Q: What does rVV10 give for a two-dimensional (2D) nanosheet of VOF₃ [Cmc2₁] (2 layers)?
A: The cleavage energy Ecl is 0.32 J m⁻².

Q: What does rVV10 give for a two-dimensional (2D) nanosheet of ordered Zr₀.₂₅Ti₀.₇₅Te₂ [R3̄m] (1 layer)?
A: The cleavage energy Ecl is 0.40 J m⁻².

Q: What does HSE06+D3 give for a sheet of MgBi2F12 [P-1] (1 layer)?
A: The cleavage energy Ecl is 0.18 J m⁻².

Q: What does HSE06+D3 give for a two-dimensional (2D) nanosheet of ordered InSe₀.₅S₀.₅ [P6₃mc] (4 layers)?
A: The cleavage energy Ecl is 0.19 J m⁻².

Task: estimate the rVV10 result for a two-dimensional (2D) nanosheet of Ca₂MnI₆ [R3̄] (1 layer).
Answer: cleavage energy Ecl 0.25 J m⁻²

Task: estimate the HSE06+D3 result for a two-dimensional (2D) nanosheet of HfSn₂S₃Se₃ [R3] (3 layers).
Answer: cleavage energy Ecl 0.22 J m⁻²

Q: What does r2SCAN+rVV10 give for a two-dimensional (2D) nanosheet of MnSbTe [P3m1] (2 layers)?
A: The cleavage energy Ecl is 0.65 J m⁻².

Q: What does MACE-MPA-0+D3(BJ) (machine-learned potential) give for a sheet of FeC6Sn2N6 [P-3] (2 layers)?
A: The cleavage energy Ecl is 1.10 J m⁻².

Task: estimate the r2SCAN+D3(BJ)-ATM result for a two-dimensional (2D) nanosheet of GeAsSe [C2/m] (3 layers).
Answer: cleavage energy Ecl 0.32 J m⁻²

Q: What does rVV10 give for a sheet of WSnS2Se2 [Cm] (3 layers)?
A: The cleavage energy Ecl is 0.44 J m⁻².

Task: estimate the rev-vdW-DF2 result for a sheet of Po2Bi2S [R-3m] (2 layers).
Answer: cleavage energy Ecl 0.34 J m⁻²

Q: What does r2SCAN+rVV10 give for a two-dimensional (2D) nanosheet of orthorhombic SiP₂ [Pnma] (1 layer)?
A: The cleavage energy Ecl is 0.32 J m⁻².

Task: estimate the PET-OMAD-S+D3(BJ) (machine-learned potential) result for a two-dimensional (2D) nanosheet of YInI₆ [C2] (2 layers).
Answer: cleavage energy Ecl 0.35 J m⁻²

Q: What does r2SCAN+D3(BJ) give for a sheet of Sn3O4 [P21/c] (2 layers)?
A: The cleavage energy Ecl is 0.39 J m⁻².

Task: estimate the PET-MAD-S 1.6+D3(BJ) (machine-learned potential) result for a sheet of ZrTeS4 [C2/m] (1 layer).
Answer: cleavage energy Ecl 0.31 J m⁻²

Task: estimate the rVV10 result for a two-dimensional (2D) nanosheet of CoS₂O₆F₂ [P3̄] (1 layer).
Answer: cleavage energy Ecl 0.21 J m⁻²

Task: estimate the SevenNet-l3i5+D3(BJ) (machine-learned potential) result for a sheet of InGeS3 [P-31m] (4 layers).
Answer: cleavage energy Ecl 0.33 J m⁻²

Q: What does r2SCAN+D4 give for a sheet of Sb2S2Te [R-3m] (3 layers)?
A: The cleavage energy Ecl is 0.26 J m⁻².

Q: What does r2SCAN+D3(BJ) give for a two-dimensional (2D) nanosheet of AuAsTe [Pca2₁] (2 layers)?
A: The cleavage energy Ecl is 0.46 J m⁻².

Q: What does PET-MAD-S 1.6+D3(BJ) (machine-learned potential) give for a two-dimensional (2D) nanosheet of Hf₂Sn₃S₉Se [Cm] (1 layer)?
A: The cleavage energy Ecl is 0.31 J m⁻².

Task: estimate the PET-OMat-S+D3(BJ) (machine-learned potential) result for a two-dimensional (2D) nanosheet of ordered W₀.₂Mo₀.₈S₂ [Cm] (1 layer).
Answer: cleavage energy Ecl 0.49 J m⁻²

Task: estimate the rVV10 result for a two-dimensional (2D) nanosheet of H₃CdSI₃ [P1] (2 layers).
Answer: cleavage energy Ecl 0.22 J m⁻²

Q: What does rVV10 give for a two-dimensional (2D) nanosheet of Ta₂Te₃ [C2/m] (2 layers)?
A: The cleavage energy Ecl is 0.46 J m⁻².

Q: What does rVV10 give for a two-dimensional (2D) nanosheet of orthorhombic CuGeO₃ (1 layer) (remark: not the ground state; doubtful)?
A: The cleavage energy Ecl is 0.76 J m⁻².